DFT results

HSE06@PBE run on CdZnSeTe (space group R3m, no. 160) finished: theoretical min. direct gap = 1.349 eV
GGA-PBE run on PdAs2 (space group Pa-3), S substituting for As, 6.25% S finished: electronic density of states near the Fermi level (within about 0.4 eV) = 0.293 states/eV per atom
GGA-PBEsol run on Sc2V (space group P-6m2, no. 187), (11-20) surface, film 7.0 angstroms in thickness finished: work function φ = 3.8 eV
GGA-PBE run on AlCu (space group P4/mmm, no. 123), (110) surface, film 11.8 angstroms in thickness finished: electronic density of states near the Fermi level (within about 0.2 eV) = 0.343 states/eV per atom
GGA-PBEsol run on Ta2W2TiC5 (space group I4/mmm, no. 139) finished: elastic stiffness coefficient c33 = 744.3 GPa, elastic stiffness coefficient c44 = 169.6 GPa, Poisson's ratio (Hill) = 0.250, longitudinal wave speed c_L in a polycrystal = 6.859 km/s, polycrystalline transverse sound velocity = 3.962 km/s, Θ_D (elastic) = 598.7 K
PBE+D3(BJ) run on In4Te2SeS (space group P3m1), Sb substituting for S, 1 in 4 (remark: doubtful: the moment doesn't fit the electron count, so bands are partly filled on this k-mesh) finished: total magnetic moment per cell = 0.555 Bohr magnetons, max. atomic spin moment m_s = 0.057 Bohr magnetons
LDA (VWN) run on CoNiH2 (space group P4/mmm) finished: electronic density of states near the Fermi level (within about 0.4 eV) = 0.790 states/eV per atom, spin polarization around the Fermi energy = -50.33 %, max. atomic spin moment m_s = 0.925 Bohr magnetons
GGA-PBE run on Ba2TiNbS6 (space group P-3m1, no. 164), (10-10) surface, film 11.5 angstroms in thickness (remark: doubtful: it includes the strain energy of another functional's geometry) finished: surface energy γ = 0.3 J m⁻²